Calculations on Sb on Ge's site in α-GeSe [Pnma] (with the pure elements as reservoirs) with HSE06 (remark: not checked against measurements) yield a formation energy at the VBM for charge state +1 of -0.26 eV.

Calculations on Zn on Hf's site in HfZrO4 [P21] (an ordered alloy, in the growth that favours it most, with chemical potentials relative to the elements of -2.18 eV for Zn and -9.21 eV for Hf) with r2SCAN with HSE06 band edges (remark: not checked against measurements) yield a formation energy at the VBM for charge state +2 of 1.50 eV and a formation energy at the VBM for charge state +1 of 2.92 eV.

Calculations on interstitial Pd (Pd_i) in ordered GeSe0.25S0.75 [P-1] (ordered alloy, at the chemical-potential limit that minimizes the defect formation energy, μ_Pd = -0.94 eV referenced to the element) with r2SCAN+rVV10 with HSE06 band edges (remark: a lower state may be missing; not converged with the cell's size; not checked against measurements) yield a formation energy at the VBM for charge state +3 of 1.03 eV.

With r2SCAN+rVV10 with HSE06 band edges, we obtain for Re substituting for Ge (Re_Ge) in ordered GeSe0.75S0.25 [P-1] (an ordered alloy, on the 2i site with 1 S + 2 Se neighbours at a mean 2.53 Å, with chemical potentials relative to the elements of 0 eV for Re and 0 eV for Ge) (remark: not checked against measurements) a formation energy at the VBM for charge state +2 of 1.81 eV, a formation energy at the VBM for charge state +1 of 1.75 eV, a formation energy at the VBM for charge state 0 of 1.96 eV, a formation energy at the VBM for charge state -1 of 2.49 eV and a formation energy with the Fermi level at midgap of 1.77 eV.

Calculations on Rh on C's site in Si2CN4 [Aea2] (with the pure elements as reservoirs) with HSE06 (remark: a hybrid suits this metal reservoir poorly; not checked against measurements) yield a formation energy at the VBM for charge state -3 of 16.96 eV.

With r2SCAN with HSE06 band edges, we obtain for C substituting for Si (C_Si) in zircon-type ZrSiO4 (at the chemical-potential limit giving the lowest formation energy, Δμ(C) = -1.89 eV, Δμ(Si) = -7.11 eV (elemental references)) (remark: not checked against measurements) a formation energy at the VBM for charge state +2 of -0.44 eV, a formation energy at the VBM for charge state 0 of 1.12 eV and a formation energy with the Fermi level at midgap of 1.12 eV.